Task: estimate the PBEsol result for dicalcium aluminate (Ca2Al2O5) in Fmmm.
Answer: VRH shear modulus G 72.34 GPa, aggregate Young's modulus Y (VRH) 185.3 GPa, Poisson's ratio (Voigt–Reuss–Hill average) 0.281, v_L (polycrystal) 8.245 km s⁻¹, speed of sound (shear waves, polycrystal) 4.553 km s⁻¹ and Debye temperature from elastic constants 672.7 K

Task: estimate the r2SCAN result for MgCd4TeS4 in Imm2.
Answer: computed E_g 1.29 eV